Simulation summary

Within r²SCAN, Na₄PbO₄ in P1̄ is found to have a mean on-site interatomic force constant (IFC) for Na of 60 N/m, a mean on-site interatomic force constant (IFC) for Pb of 377 N/m and a mean on-site interatomic force constant (IFC) for O of 136 N/m.
Cs3Ga2F9 in P63/mmc was studied in r²SCAN, where its mean on-site interatomic force constant (IFC) for Cs equals 37 N/m, its mean on-site interatomic force constant (IFC) for Ga equals 376 N/m and its mean on-site interatomic force constant (IFC) for F equals 116 N/m.
Within r²SCAN+rVV10, Mg₂Al₂Se₃S₂ in P3̄m1 is found to have a mean on-site interatomic force constant (IFC) for Mg of 81 N/m, a mean on-site interatomic force constant (IFC) for Al of 188 N/m, a mean on-site interatomic force constant (IFC) for Se of 120 N/m and a mean on-site interatomic force constant (IFC) for S of 143 N/m.
Within r²SCAN+rVV10, AgCuHgGeSe₄ in I4̄ is found to have a mean on-site interatomic force constant (IFC) for Ag of 57 N/m, a mean on-site interatomic force constant (IFC) for Cu of 72 N/m, a mean on-site interatomic force constant (IFC) for Hg of 58 N/m, a mean on-site interatomic force constant (IFC) for Ge of 184 N/m and a mean on-site interatomic force constant (IFC) for Se of 126 N/m.
SrGd2O4 in Fd-3m was studied in r²SCAN, where its mean on-site interatomic force constant (IFC) for Sr equals 127 N/m, its mean on-site interatomic force constant (IFC) for Gd equals 225 N/m and its mean on-site interatomic force constant (IFC) for O equals 134 N/m.
Within r²SCAN, Y2RhSi2 in C2/m is found to have a mean on-site interatomic force constant (IFC) for Y of 124 N/m, a mean on-site interatomic force constant (IFC) for Rh of 141 N/m and a mean on-site interatomic force constant (IFC) for Si of 134 N/m.
Within r²SCAN+rVV10, Na₈As₂Se in C2/m is found to have a mean on-site interatomic force constant (IFC) for Na of 34 N/m, a mean on-site interatomic force constant (IFC) for As of 64 N/m and a mean on-site interatomic force constant (IFC) for Se of 54 N/m.
SrThBr6 in Pmma was studied in r²SCAN+rVV10, where its mean on-site interatomic force constant (IFC) for Sr equals 66 N/m, its mean on-site interatomic force constant (IFC) for Th equals 141 N/m and its mean on-site interatomic force constant (IFC) for Br equals 65 N/m.
D019 Ti₃Al was studied in r²SCAN, where its mean on-site interatomic force constant (IFC) for Ti equals 138 N/m and its mean on-site interatomic force constant (IFC) for Al equals 134 N/m.
Within r²SCAN+U, NiAu₂F₈ in P2₁/c is found to have a mean on-site interatomic force constant (IFC) for Ni of 209 N/m, a mean on-site interatomic force constant (IFC) for Au of 558 N/m and a mean on-site interatomic force constant (IFC) for F of 157 N/m.
Within r²SCAN, Hf₅Al₂C₃ in R3̄m is found to have a mean on-site interatomic force constant (IFC) for Hf of 268 N/m, a mean on-site interatomic force constant (IFC) for Al of 78 N/m and a mean on-site interatomic force constant (IFC) for C of 245 N/m.
CaGa₂As₂ in P6₃/mmc was studied in r²SCAN, where its mean on-site interatomic force constant (IFC) for Ca equals 70 N/m, its mean on-site interatomic force constant (IFC) for Ga equals 128 N/m and its mean on-site interatomic force constant (IFC) for As equals 131 N/m.